Simulation summary

Compound; Space group; Case; Method; Result; experiment
Mg3BeC8; No. 71; -; AFQMC; cohesive energy 5.294 eV/atom; -
Heusler NbCo2Al; Fm-3m; +1.6% biaxial strain in the (001) plane, other dimensions held; r²SCAN; net magnetic moment 0.50 μB per atom; unstrained NbCo2Al (L2_1, Fm-3m): saturation moment per atom = 0.338 μB
Ti3Rh; No. 63; -; GGA-PBEsol; elastic Debye temperature 412.6 K; -
Cu2ZnSnSe4; I-42m; -1% biaxial strain in the (110) plane; HSE06; calculated smallest direct gap 0.611 eV; unstrained Cu2ZnSnSe4 (tetragonal, I-4): band gap = 1.0 eV